DFT results

According to WC, BrMgO₆Tl (space group #149) has a density of states N(E) averaged over approximately EF ± 0.2 eV of 0.524 states/eV per atom.